DFT results

DFT (PBEsol) predicts that SrCrF6 (R-3m) has a magnetic moment per atom of 0.25 μB per atom.
AM05 predicts that a (101)-oriented Mn3B2 surface (P4/mbm) (7.7 Å film) has a magnetic moment per atom of 0.64 μB per atom.